Simulation summary

formula & space group & functional & density of states within about 0.4 eV of the Fermi level [states/eV per atom] & highest zone-centre vibration of the computed cell [cm⁻¹] \\
\hline
MoCu2Ru2Ni3 & Pmm2 & HSE & 0.682 & 282.7 \\